Calculated properties

compound	symmetry	method	interband ε2 (0.5 eV)	interband ε2 (0.75 eV)	interband ε2 (1 eV)	interband ε2 (1.25 eV)	interband ε2 (1.5 eV)	interband ε2 (2 eV)
AgPdSb2Sr	P4/nmm	r²SCAN	58	42	23	20	12	4.9
MoNb2Rh	P4/mmm	r²SCAN	62	54	39	31	46	37